Calculated properties

crystal & symmetry & method & remark & result \\
\hline
rhombohedral SrPb$_{2}$V$_{2}$O$_{8}$ & R$\bar{3}$m & WC & - & hole effective mass (harmonic mean over directions) 1.198 m_e \\
monoclinic Ga$_{4}$Se$_{3}$S & C2/m & r²SCAN-L & - & hole effective mass (harmonic mean over directions) 0.374 m_e \\
monoclinic MgTl$_{2}$SiTe$_{2}$Se$_{2}$ & C2 & AM05 & - & hole effective mass (harmonic mean over directions) 0.449 m_e; formation energy referenced to the I$\bar{4}$2m phases of MgTl$_{2}$SiTe$_{4}$ and MgTl$_{2}$SiSe$_{4}$ 5.492 meV per atom \\
monoclinic Tl$_{2}$TiCl$_{2}$Br$_{4}$ & C2/m & r²SCAN+rVV10+SOC & doubtful & hole effective mass (harmonic mean over directions) 1.745 m_e \\